First-principles data

r²SCAN gives orthorhombic Pt3 Sc2 Zn3 Zr1 (space group Amm2) a density of 10.28 g/cm³, an avg. NN distance r_NN of 2.668 Å, a cell length a of 3.547 Å, a unit cell dimension b of 12.35 Å, a cell parameter along the c axis of 7.103 Å and an average bond length from Sc to its 11 closest atoms of 2.933 Å.
r²SCAN gives orthorhombic Cl1 Cs1 I2 Pb1 (space group Pmn21) a density of 4.931 g/cm³, an avg. NN distance r_NN of 3.155 Å, a cell length a of 4.646 Å, a unit cell dimension b of 10.21 Å, a cell parameter along the c axis of 17.88 Å and an average I nearest-neighbor distance of 3.224 Å.
r²SCAN gives orthorhombic O2 Sn2 Ti5 V1 (space group Amm2) a density of 6.311 g/cm³, an avg. NN distance r_NN of 2.223 Å, a cell length a of 8.158 Å, a unit cell dimension b of 3.128 Å, a cell parameter along the c axis of 11.54 Å and an average bond length from Ti to its 2 closest atoms of 2.095 Å.
r²SCAN predicts that monoclinic Ge2 O16 Si4 Sn1 Zr1 (space group Cm) has a density of 5.383 g/cm³, an avg. NN distance r_NN of 1.831 Å, a cell length a of 8.751 Å, a unit cell dimension b of 5.716 Å, a cell parameter along the c axis of 9.935 Å and a conventional unit-cell parameter β of 116.1 degrees.
r²SCAN predicts that V6Cr4MoIn (space group Immm) has a density of 7.512 g/cm³, an avg. NN distance r_NN of 2.475 Å, a cell length a of 4.301 Å, a unit cell dimension b of 5.971 Å, a cell parameter along the c axis of 12.47 Å and an average bond length from Cr to its 8 closest atoms of 2.561 Å.
HSE06 gives orthorhombic Ga8 S8 Se1 Te3 (space group Pmm2) a density of 4.083 g/cm³, an avg. NN distance r_NN of 2.338 Å, a cell length a of 7.035 Å, a unit cell dimension b of 7.141 Å, a cell parameter along the c axis of 10.33 Å and an average bond length from Te to its 2 closest atoms of 2.555 Å.
r²SCAN predicts that tetragonal Ge1 Ru2 Si1 Zr1 (space group I4mm) has a density of 8.164 g/cm³, an avg. NN distance r_NN of 2.487 Å, a cell length a of 4.114 Å, a cell parameter along the c axis of 9.472 Å, an average bond length from Si to its 5 closest atoms of 2.336 Å and an average bond length from Ge to its 5 closest atoms of 2.411 Å.
HSE06 predicts that trigonal Ag1 Cl6 Fr1 Sn1 (space group P312) has a density of 3.365 g/cm³, an avg. NN distance r_NN of 2.615 Å, a cell length a of 6.952 Å, a cell parameter along the c axis of 7.809 Å and an average Cl nearest-neighbor distance of 2.451 Å.
GGA-PBEsol predicts that BaCaWO3F4 (space group Cc) has a density of 5.552 g/cm³, an avg. NN distance r_NN of 2.049 Å, a cell length a of 9.643 Å, a unit cell dimension b of 10.11 Å, a cell parameter along the c axis of 7.371 Å and a conventional unit-cell parameter β of 126.1 degrees.
GGA-PBEsol predicts that orthorhombic Dy1 In5 Pd1 Y2 (space group Amm2) has a density of 8.032 g/cm³, an avg. NN distance r_NN of 2.896 Å, a cell length a of 4.449 Å, a unit cell dimension b of 12.83 Å, a cell parameter along the c axis of 7.394 Å and an average bond length from Y to its 11 closest atoms of 3.293 Å.
r²SCAN predicts that monoclinic Ga1 Hf3 Si1 Zr1 (space group C2) has a density of 10.40 g/cm³, an avg. NN distance r_NN of 2.763 Å, a cell length a of 5.260 Å, a unit cell dimension b of 9.357 Å, a cell parameter along the c axis of 5.385 Å and a conventional unit-cell parameter β of 119.2 degrees.
r²SCAN gives tetragonal Ag3 Ga4 Pd1 Sr2 (space group P-4m2) a density of 6.873 g/cm³, an avg. NN distance r_NN of 2.766 Å and an average bond length from Sr to its 18 closest atoms of 3.530 Å.
GGA-PBEsol predicts that La4B2O2N3 (space group Cm) has a density of 6.841 g/cm³, an avg. NN distance r_NN of 1.929 Å, a cell length a of 12.37 Å, a unit cell dimension b of 3.655 Å, a cell parameter along the c axis of 9.049 Å and a conventional unit-cell parameter β of 129.4 degrees.
HSE06 gives La4Se7S (space group P1) a density of 6.161 g/cm³, an avg. NN distance r_NN of 2.799 Å, a cell length a of 4.246 Å, a unit cell dimension b of 8.497 Å, a cell parameter along the c axis of 8.521 Å and an average Se nearest-neighbor distance of 2.679 Å.
r²SCAN predicts that Na2MoCl2F4 (space group C2/m) has a density of 2.885 g/cm³, an avg. NN distance r_NN of 2.124 Å, a cell length a of 7.897 Å, a unit cell dimension b of 9.144 Å, a cell parameter along the c axis of 6.006 Å and a conventional unit-cell parameter β of 129.9 degrees.
r2SCAN+D3(BJ) predicts that Sr2SCl2 (space group C2/m) has a density of 3.111 g/cm³, an avg. NN distance r_NN of 2.908 Å and an average bond length from Sr to its 6 closest atoms of 2.955 Å.